First-principles data

In3AlAs4 (space group R3m) by r²SCAN (remark: doubtful: it includes the strain energy of another functional's geometry) => E_f -0.43 eV atom⁻¹
Co2Cu (space group P4/mmm) by PBEsol => E_f 0.83 eV atom⁻¹
NbWC2 (space group P-6m2) by PET-MAD-S 1.6 (machine-learned potential) => E_f -0.25 eV atom⁻¹
GeSi5 (space group I-4m2) by LAK (remark: doubtful: it includes the strain energy of another functional's geometry) => E_f 0.02 eV atom⁻¹
Sr2SnTiO6 (space group P4/mmm) by PBE => E_f -2.64 eV atom⁻¹
SnGeSb4Se8 (space group Cm) by optB88-vdW (remark: doubtful: it includes the strain energy of another functional's geometry) => E_f -0.15 eV atom⁻¹
TaMoSSe3 (space group P3m1) by r2SCAN+rVV10 (remark: doubtful: it includes the strain energy of another functional's geometry) => E_f -0.87 eV atom⁻¹
SrTi2ZrO6 (space group P4/mmm) by TPSS (remark: doubtful: it includes the strain energy of another functional's geometry) => E_f -2.86 eV atom⁻¹
SnVS2Se2 (space group P-3m1) by PBE+D3(BJ) => E_f -0.56 eV atom⁻¹
Ca3PbF8 (space group P4/mmm) by PET-MAD-S 1.6 (machine-learned potential) => E_f -3.84 eV atom⁻¹
LiInSn2O6 (space group Pmm2) by PBEsol => E_f -1.58 eV atom⁻¹
ordered In0.5Al0.5As0.75P0.25 (space group P1) by PBE+D3(BJ) (remark: doubtful: it includes the strain energy of another functional's geometry) => E_f -0.30 eV atom⁻¹
Li2Pt7Pd7 (space group Cm) by AM05 (remark: doubtful: it includes the strain energy of another functional's geometry) => E_f -0.18 eV atom⁻¹
YHF2 (space group P4/mmm) by SevenNet-0 (machine-learned potential) => E_f -2.79 eV atom⁻¹
beta-tin nitride (space group P6_3/m) by LDA => E_f -0.01 eV atom⁻¹
Ag3CuNi2Sn2 (space group P-4m2) by BLYP (remark: doubtful: it relaxed to a cell whose proportions differ from the given one's by over 8%) => E_f 0.19 eV atom⁻¹
YAgTi2O6 (space group I-42m) by MACE-MPA-0+D3(BJ) (machine-learned potential) => E_f -2.86 eV atom⁻¹
ordered Hf0.5Ti0.5Si (space group Pmc2_1) by PET-OMat-S (machine-learned potential) => E_f -0.77 eV atom⁻¹
MgCd2STe2 (space group Imm2) by PET-OMat-S (machine-learned potential) => E_f -0.69 eV atom⁻¹
MoCoAl2 (space group P4/mmm) by r²SCAN (remark: doubtful: it includes the strain energy of another functional's geometry) => E_f -0.33 eV atom⁻¹
PbSiAs2 (space group R3m) by MACE-MPA-0 (machine-learned potential) (remark: doubtful: it includes the strain energy of another functional's geometry) => E_f 0.13 eV atom⁻¹
TaSi5C6 (space group P3m1) by LDA => E_f -0.10 eV atom⁻¹
MoReS2Te2 (space group P-6m2) by MS2 (remark: doubtful: it includes the strain energy of another functional's geometry) => E_f -0.31 eV atom⁻¹
In3Na5O4 (space group Pmm2) by SevenNet-l3i5 (machine-learned potential) => E_f -1.03 eV atom⁻¹
SnMgO2 (space group Cm) by LDA => E_f -1.94 eV atom⁻¹
ordered W0.75Mo0.25B2 (space group P3m1) by SevenNet-l3i5 (machine-learned potential) => E_f -0.38 eV atom⁻¹
Hg3CdS2Te2 (space group P4/mmm) by PBE => E_f -0.02 eV atom⁻¹
ZnSnPBi (space group Pmm2) by PBE => E_f 0.01 eV atom⁻¹
ordered Sn0.5Ge0.5S (space group Pmn2_1) by LDA (remark: doubtful: it includes the strain energy of another functional's geometry) => E_f -0.45 eV atom⁻¹
ZrSSe (space group P2_1/m) by r²SCAN (remark: doubtful: it includes the strain energy of another functional's geometry) => E_f -1.67 eV atom⁻¹
Ba2FeMoSe6 (space group I4/m) by LDA (remark: doubtful: it includes the strain energy of another functional's geometry) => E_f -0.90 eV atom⁻¹
KPdIn (space group F-43m) by SevenNet-0 (machine-learned potential) => E_f -0.09 eV atom⁻¹